{"compound": "wurtzite CdTe", "space_group": "P63mc", "experiment": "CdTe (F-43m): bulk modulus = 43.7 GPa", "method": "SevenNet-0+D3(BJ) (machine-learned potential)", "incompressibility [GPa]": 40}
{"compound": "GeIn₂O₇Si", "space_group": "Cm, #8", "method": "HSE06", "calculated Eg^dir [eV]": 4.326}
{"compound": "BiO₃Ru", "space_group": "R3c, #161", "method": "PBEsol", "lowest Γ-point phonon frequency excluding acoustic modes (imaginary reported as negative) [cm⁻¹]": 85.18}
{"compound": "MoNbS₃Se", "space_group": "P3m1, #156", "method": "PBE+D3(BJ)", "ΔHf [eV/atom]": -0.98}
{"compound": "MgHg3S3Se", "space_group": "Pm", "system": "+2% biaxial strain in the (001) plane", "method": "PBE", "unit-cell parameter a [Å]": 7.070, "unit-cell edge length b [Å]": 4.332, "lattice parameter c [Å]": 7.152, "density ρ [g/cm3]": 6.074, "avg. NN distance rNN [Å]": 2.572, "shortest Hg–X distance (X in the first shell) [Å]": 2.597}
{"compound": "TaW", "space_group": "Cmmm", "system": "-3% uniaxial strain along [100]", "method": "PET-OMAD-S (machine-learned potential)", "cell volume per atom [Å³/atom]": 16.4}
{"compound": "GeO₈SiSn₂", "space_group": "Pmmm, #47", "system": "uniaxial [100] strain of -0.5%", "method": "PET-MAD-S 1.6+D3(BJ) (machine-learned potential)", "E_strained − E_unstrained [meV per atom]": 0.305, "longitudinal stress in uniaxial tension (+) or compression (−) [GPa]": -1.899}
{"compound": "Al₃Rh", "space_group": "Pm3̄m, #221", "system": "uniaxial [111] strain of -2%", "method": "PBEsol", "D(E) averaged from about 0.2 eV below to about 0.2 eV above EF [states/eV per atom]": 0.313, "mean Fermi speed [10⁵ m/s]": 6.252, "E_strained − E_unstrained [meV per atom]": 3.173, "longitudinal stress in uniaxial tension (+) or compression (−) [GPa]": -3.738}